According to PBEsol, the (11-20) surface of Co6PdNi in P3m1 (5.0 Å film) (remark: doubtful) has a spin polarization around the Fermi energy of -69.88 %.
According to vdW-DF-cx, Hg substituting for Al (site 1 of 5) in TiAl3 in I4/mmm (4.17% Hg) has a DOS near EF (about ±0.4 eV) of 0.420 states/eV per atom.
At the r²SCAN level, a neutral Zn-on-Mg antisite (12-fold site) in Mg2ScZn in P4mm (32-atom cell) shows a DOS near EF (about ±0.4 eV) of 0.622 states/eV per atom.
At the r²SCAN level, a neutral Ga vacancy in Ca2AuGa in P4/mmm (32-atom cell) shows a DOS near EF (about ±0.4 eV) of 0.554 states/eV per atom.